Crystal  Symmetry  Functional  Remark  Energy of mixing from HfCoNiGa and ZrCoNiGa in the F-43m structure [meV/atom]
Hf₂ZrCo₃Ni₃Ga₃  Imm2  TM  doubtful: it includes the strain energy of another functional's geometry  -12.22